DFT (r2SCAN) gives tetragonal tungsten germanide W5Ge3 (space group I4/mcm, tetragonal) a second-largest principal plasma energy ħω_p as a fraction of the largest of 0.99, a flat-surface solar absorptance of 39 %, a T_vis (daylight, 200 nm thick film) of 0.00 %, a localized surface plasmon resonance quality factor −ε1/ε2 at 555 nm of 0.00, a 555 nm reflectivity of 51 % and a difference in %R between polarizations (λ = 555 nm) of 5 points.
DFT (r2SCAN) predicts that the (213) surface of InO (space group I4/mmm) has a specific surface energy of 0.88 J/m².
Meep, on r2SCAN with the gap of HSE06 predicts that monoclinic P2Te2O9 (space group Cc, monoclinic) has a flat-lens zone efficiency η under 532 nm illumination of 21.6 %.
r2SCAN, with independent particles predicts that orthorhombic Y2Ir2Zn intermetallic (space group Immm, orthorhombic) has a film extinction coefficient at 248 nm of 2.14 and an index of refraction of the film at 248 nm of 1.63.
DFT (r2SCAN) predicts that CaNi2Al (space group P63/mmc) has a shear modulus of 34 GPa and a Young's modulus of 87 GPa.
r2SCAN+rVV10, for the best-conducting or the mean polarisation gives orthorhombic scandium nickel silicide Sc3Ni4Si4 (space group Immm, orthorhombic) (remark: above a zero of ε1 at 0.81 eV that is too damped to count) an energy ħω_pl of the lowest plasma resonance (highest-conductivity or mean polarisation) of 18.76 eV.
r2SCAN+rVV10 gives trigonal ordered ZnTe0.5Se0.5 (space group P3m1, trigonal) a net magnetization of 0.00 μB/atom.
G0W0 from r2SCAN gives orthorhombic Ta4BTe8 (space group Pbam, orthorhombic) a reduction in band dispersion at EF by G₀W₀ corrections to r²SCAN of -5 %, a width of the occupied bands in r²SCAN-based single-shot GW of 6.38 eV and a Fermi-level renormalisation factor Z from single-shot GW on r²SCAN of 0.698.